Formula	Space group	Case	Method	Remark	Result
reduced-density amorphous InGaZnO4 (ρ = 4.75 g cm⁻³)	-	O atom (bonded to 2 Ga and 1 Zn; 3.56 Å from the defect) at interstitial H (charge -1; as a hydroxyl; nearest metals Ga at 2.4 Å, Zn at 2.7 Å, In at 2.7 Å, In at 2.9 Å and Ga at 2.9 Å)	r2SCAN	such values missed their lab check; a learned potential made the glass; it may ionize in a larger cell; metals trap two of the electrons, and in HSE06 such forms are almost never as stable as charge +1	¹⁷O quadrupolar coupling constant C_Q 5.83 MHz; electric-field-gradient (EFG) asymmetry η 0.82
formation of 2 H* from surface-bound H2 on the (0001) facet of Ru with an adlayer of 1.9 acetylacetonate ligands per nm²	-	1.59 nm² cell, acac: acetylacetonate	harmonic transition-state theory on rev-vdW-DF2	this method missed its lab check on clean surfaces' barriers	log10 of the reverse rate constant in s⁻¹ at 300 °C, per site at unit coverages 6.6; log10(sr) at 300 °C, with sr the reactive sticking coefficient without blocking by the layer 0.0
amorphous SiO2 surface with an OH density of 4.1 nm⁻²	-	reaction [C2H3O2]* + Mo(cht)(CO)3 → [C2H3O2]Mo(cht)(CO)2* + CO (Mo(cht)(CO)3 = tricarbonyl(cycloheptatriene)molybdenum) at a full inhibitor layer of acetic acid (bound by AcOH + OH* → C2H3O2* + H2O; 3.4 per nm²), less one molecule per cell,, A = 1.45 nm², P = 10 Pa	transition-state theory on HSE06-D3(BJ)//r2SCAN+rVV10	not checked against measurements; an unconfirmed saddle; one patch of a glass that a learned potential made; the slab has a lower form; with estimated vibrations	Arrhenius activation energy at 250 °C, relative to the adsorbed state 1.76 eV; lg(k/s⁻¹) for the reaction starting from the adsorbed state, 250 °C -3.8; log10 of the reverse rate constant in s⁻¹ at 250 °C 8.7; log10 of the reaction probability per impingement at T = 250 °C -14.6
reaction IrOBr4(g) → IrOBr3(g) + Br(g)	-	-	PBE0-D3(BJ)//ωB97X-D3(BJ)	not checked against measurements	bond dissociation energy at 0 K 1.05 eV
Ir(C2H4)* → Ir* + C2H4* on Ir(111) with 3.9 preadsorbed I atoms per nm²	-	periodic surface cell of 1.03 square nanometres	harmonic transition-state theory on rev-vdW-DF2	this method missed its lab check on clean surfaces' barriers; DFT didn't follow the whole path	log10(kf/s⁻¹) at 200 °C -0.6; log10(kf/s⁻¹) at 300 °C 1.7; log10(kf/s⁻¹) at 400 °C 3.2; log10 of the reverse rate constant in s⁻¹ at 300 °C, per site at unit coverages 6.7
free-standing HfO2 slab (parent phase: tetragonal P42/nmc, orientation: (101), cation layers: 5)	-	Miller indices refer to a 3.6 × 3.6 × 5.2 Å cell, 2 O per 45 Å² cell on each surface replaced by 2 F each	r2SCAN+rVV10	not checked against measurements; it may have no barrier to the lower form; only metastable	magnitude of the in-plane cation–anion polar displacement at the film center 0.031 Å; mid-film cation–anion polar displacement (out-of-plane magnitude) 0.000 Å
alpha-Ga2O3	R-3c	Au on Ga's site	r2SCAN	-	shortest Au–O separation, defect charge +2 2.00 Å; off-center distance of the Au dopant, charge state +2 0.17 Å; shortest Au–O separation, defect charge +1 2.02 Å; off-center distance of the Au dopant, charge state +1 0.10 Å; shortest Au–O separation, defect charge 0 2.11 Å; off-center distance of the Au dopant, charge state 0 0.00 Å
gas-phase dissociative electron attachment e⁻ + GaMe3(AsH3) → GaMe2(AsH3)⁻ + CH3	-	-	CCSD(T)//ωB97X-D3(BJ)	not checked against measurements	thermochemical onset at 0 K 2.29 eV
monoclinic (P21/c) Hf0.5Zr0.5O2 with Te on 3.12% of the cation sites	-	stress-free, one quasi-random Zr16Hf15TeO64 cell	r2SCAN	-	average clamped static dielectric constant 19.4; minimum principal static dielectric constant (clamped, constant strain) 16.3; intermediate principal static κ at fixed strain 20.4; highest principal component of the static clamped-strain permittivity 21.7
Ru_6/graphene	-	no reaction with the surface	rev-vdW-DF2	the same calculation in r2SCAN+rVV10 missed its lab check	energy of the heaped or upright form less the flat-lying form -2.17 eV
bulk crystalline MgCl2	R-3m	etch reaction MgCl2(s) + iPrOH(g) → MgCl(OiPr)(g) + HCl(g)	r2SCAN+rVV10	-	ΔE_rxn per atom removed (overall reaction) 3.55 eV
GaN(0001), with OH on three in four of the top Ga atoms and H2O on the rest	-	band of the torsion of OH2 bonded to Ga (mixed with the torsion of OH bonded to Ga; the 3rd highest in wavenumber of 3 such; one mode per cell), 1.0 nm² cell	rev-vdW-DF2	the slab has an unscreened polarization field	harmonic normal-mode frequency 738 cm-1